Task: estimate the DFT (PBEsol) result for hexagonal HfCo6Si6 (P6/mmm).
Answer: average DOS within approximately ±0.4 eV of the Fermi level 0.612 states/eV per atom, G_VRH 140.5 GPa, Young's modulus E in the Hill approximation 348.3 GPa, elastic stiffness coefficient c11 392.4 GPa, elastic stiffness coefficient c12 109.9 GPa and elastic stiffness coefficient c13 124.8 GPa

Q: What does r2SCAN meta-GGA give for neutral H_i in tetragonal LaRhGa (P4/nmm) (24-atom cell)?
A: The average DOS within approximately ±0.4 eV of the Fermi level is 0.632 states/eV per atom.

Task: estimate the HSE06 hybrid DFT result for Co_Cu in cubic PdCu4Sb (F-43m) (1 in 16) (remark: doubtful: the cell isn't fully relaxed).
Answer: average DOS within approximately ±0.4 eV of the Fermi level 0.329 states/eV per atom, spin polarisation of the electronic states near the Fermi level -0.45 %, total magnetic moment per cell 2.239 μ_B and largest atomic spin magnetic moment 2.249 μ_B

Task: estimate the LAK result for tetragonal Ni3CuAl2 (P4/mmm) (remark: doubtful: the average over energy may be far from the value at the Fermi level itself, and can even change the other way).
Answer: average DOS within approximately ±0.4 eV of the Fermi level 0.451 states/eV per atom

Q: What does r2SCAN meta-GGA give for monoclinic Pd3CuGa2 (C2/c)?
A: The average DOS within approximately ±0.4 eV of the Fermi level is 0.254 states/eV per atom.

Q: What does optB88-vdW give for Zn_Pt in rhombohedral RhPt3Al4 (R3) (1 in 12)?
A: The average DOS within approximately ±0.4 eV of the Fermi level is 0.350 states/eV per atom.

Task: estimate the vdW-DF3-opt2 result for neutral Va_Zn in cubic LaAgZn2 (Fm-3m) (32-atom cell).
Answer: average DOS within approximately ±0.4 eV of the Fermi level 0.536 states/eV per atom

Task: estimate the EV93 result for Cu_Al in B2 FeAl (1 in 16).
Answer: average DOS within approximately ±0.4 eV of the Fermi level 1.107 states/eV per atom, spin polarisation of the electronic states near the Fermi level -44.94 % and largest atomic spin magnetic moment 1.435 μ_B

Q: What does SOGGA give for Cd_Mg (3-fold site) in monoclinic Ca3Mg7Zn4 (C2/m) (1 in 21)?
A: The average DOS within approximately ±0.4 eV of the Fermi level is 0.551 states/eV per atom.

Task: estimate the MS2 result for Mo_Nb (next to 2 Au and 12 Nb) in tetragonal Nb3Au2 (I4/mmm) (1 in 15).
Answer: average DOS within approximately ±0.4 eV of the Fermi level 0.622 states/eV per atom

Task: estimate the r2SCAN meta-GGA result for Fe_Al (site 1 of 2) in tetragonal RhNiAl2 (P4/mmm) (1 in 12).
Answer: average DOS within approximately ±0.4 eV of the Fermi level 0.456 states/eV per atom, spin polarisation of the electronic states near the Fermi level -8.55 %, total magnetic moment per cell 4.348 μ_B and largest atomic spin magnetic moment 3.266 μ_B

Q: What does HSE06 hybrid DFT give for monoclinic Nb2CrW2 (C2/m)?
A: The average DOS within approximately ±0.4 eV of the Fermi level is 0.476 states/eV per atom.